{"compound": "KCeCu2P2", "space_group": "P-3m1", "method": "r2SCAN", "abs(CQ) for Cu [MHz]": 55.3, "maximum copper nuclear quadrupole resonance (NQR) frequency [MHz]": 27.6, "principal component of the electric field gradient at the phosphorus site [×10²¹ V/m²]": -1.78, "asymmetry parameter of the electric field gradient at P": 0.00}
{"compound": "Y3GaN", "space_group": "Cmcm", "method": "r2SCAN", "abs(CQ) for N [MHz]": 0.120, "maximum nitrogen nuclear quadrupole resonance (NQR) frequency [MHz]": 0.118}
{"compound": "CsGdTe2", "space_group": "R-3m", "method": "r²SCAN+rVV10", "abs(CQ) for Gd [MHz]": 34.5, "maximum gadolinium nuclear quadrupole resonance (NQR) frequency [MHz]": 17.2, "principal component of the electric field gradient at the tellurium site [×10²¹ V/m²]": -0.57, "asymmetry parameter of the electric field gradient at Te": 0.06}
{"compound": "C14H6CaCuN2O8", "space_group": "P21/c, no. 14", "method": "r²SCAN+rVV10", "abs(CQ) for Cu [MHz]": 24.5, "maximum copper nuclear quadrupole resonance (NQR) frequency [MHz]": 13.6, "principal component of the electric field gradient at the nitrogen site [×10²¹ V/m²]": -5.67, "asymmetry parameter of the electric field gradient at N": 0.09, "abs(CQ) for N [MHz]": 2.80, "maximum nitrogen nuclear quadrupole resonance (NQR) frequency [MHz]": 2.17}